Computed values

When Mg₂O₆SbY in R3, rhombohedral is calculated with rSCAN (remark: doubtful), the harmonic average of the effective mass of holes over crystal directions is 3.712 m_e.
When Al4ZrGeS10 in Amm2 (-1% biaxial strain in the (100) plane) is calculated with GLLB-SC, the harmonic average of the effective mass of holes over crystal directions is 0.597 m_e.